Formula, System, Theory, Remark, Result
otherwise clean GaAs(001) with the β2(2×4) reconstruction, "reaction C2H5* → H* + C2H4(g) (β-hydride elimination; the group's β H atom goes to a surface Ga atom that is bonded to its site) at the two atoms of one dimer (As-C2H5 and bare As), topmost dimer, cell area 2.55 nm²", RPBE//r2SCAN+rVV10, not checked against measurements, "energy of reaction to the separated products 1.06 eV; E_rxn, adsorbed final state, no desorption 1.15 eV; desorption energy E_des (gaseous product) -0.09 eV"
the reaction HCO* → CH* + O* on Ni-terminated δ-Ni2Si(100) (axes b < a < c), -, optB88-vdW//rev-vdW-DF2, not checked against measurements, "reaction energy E_rxn, non-interacting separate adsorbates -0.17 eV"
a-SiO2 with 4.1 OH/nm², "reaction O-H* + (O)2AlCl* → (O)3Al* + HCl (later ligand exchange; following O-H* + AlCl3 → O-AlCl2* + HCl and then O-H* + O-AlCl2* → (O)2AlCl* + HCl; the grafted Al is bonded to two O and one OH of the surface), lateral cell area of 1.45 nm²", r2SCAN+rVV10, not checked against measurements; one patch of a glass that a learned potential made, "energy of reaction to the separated products 1.50 eV; energy change of reaction to the separated products at the most favorable site identified 1.41 eV; E_rxn, adsorbed final state, no desorption 1.04 eV; desorption energy E_des (gaseous product) 0.46 eV"
*CH2CHCCH → *CHCHCCH + *H over Ru(10-15), -, optB88-vdW//rev-vdW-DF2, not checked against measurements, "reaction energy E_rxn, non-interacting separate adsorbates -0.10 eV"